Simulation summary

r2SCAN+rVV10 predicts that K2CdSiO4 (Pca2_1) has a density of 3.80 g/cm³ and a cohesive energy of 4.68 eV/atom. DFT-r2SCAN gives Ca3LaIr (Pm-3m) a density of 4.38 g/cm³, an energy above competing phases of 298 meV/atom, a cohesive energy of 3.52 eV/atom and a states at Fermi level of 0.79 per eV per atom. DFT-r2SCAN predicts that CrB-type calcium monosilicide (Cmcm) has a density of 2.39 g/cm³, an energy above competing phases of -63 meV/atom, a cohesive energy of 3.99 eV/atom and a states at Fermi level of 0.37 per eV per atom. In experiments on it, the density is 2.39 g/cm³. DFT-r2SCAN predicts that Na2NiHfO4 (P2/m) has a density of 6.39 g/cm³, an energy above competing phases of 41 meV/atom and a cohesive energy of 5.45 eV/atom. DFT-r2SCAN predicts that Ti2TaWC4 (I-4m2) has a density of 10.17 g/cm³, an energy above competing phases of 53 meV/atom, a cohesive energy of 7.68 eV/atom and a states at Fermi level of 0.28 per eV per atom. DFT-r2SCAN predicts that ordered Mg0.5Zn0.5Cl2 (I4_1cd) has a density of 2.32 g/cm³, an energy above competing phases of 57 meV/atom and a cohesive energy of 3.11 eV/atom. r2SCAN+rVV10 gives HgPtTe2Cl2 (P3_121) a density of 7.36 g/cm³ and a cohesive energy of 3.03 eV/atom. r2SCAN+rVV10 gives AgCuGa2Te2Se2 (C2) a density of 5.86 g/cm³, an energy above competing phases of 34 meV/atom and a cohesive energy of 3.37 eV/atom. r2SCAN+rVV10 predicts that GeSb2Te (R3m) has a density of 6.19 g/cm³, an energy above competing phases of 39 meV/atom and a cohesive energy of 3.05 eV/atom. r2SCAN+rVV10 predicts that Ba2Nb5O9 (P4/mmm) has a density of 6.91 g/cm³, an energy above competing phases of -10 meV/atom, a cohesive energy of 6.88 eV/atom and a states at Fermi level of 0.14 per eV per atom. r2SCAN+rVV10 predicts that ZnIn3AsSe4 (R3m) has a density of 5.07 g/cm³, an energy above competing phases of 17 meV/atom and a cohesive energy of 3.25 eV/atom. rev-vdW-DF2 predicts that Cs2KSbF6 (I4/m) has a density of 4.19 g/cm³ and an energy above competing phases of 24 meV/atom. DFT-r2SCAN predicts that WRuOs6 (P-6m2) has a density of 20.89 g/cm³, an energy above competing phases of 2 meV/atom, a cohesive energy of 7.91 eV/atom and a states at Fermi level of 0.67 per eV per atom. DFT-r2SCAN gives CaNi2Cu2Al (Cmmm) a density of 5.88 g/cm³, an energy above competing phases of 41 meV/atom, a cohesive energy of 4.06 eV/atom and a states at Fermi level of 0.40 per eV per atom. DFT-r2SCAN gives pyrite cobalt disulfide a density of 4.84 g/cm³, an energy above competing phases of -29 meV/atom, a cohesive energy of 4.01 eV/atom and a states at Fermi level of 0.32 per eV per atom. Measurements on it find a density of 4.8213 g/cm³ (cattierite, X-ray density). r2SCAN+rVV10 gives Sr9O7 (P-6m2) a density of 4.58 g/cm³, an energy above competing phases of 85 meV/atom, a cohesive energy of 4.92 eV/atom and a states at Fermi level of 0.20 per eV per atom.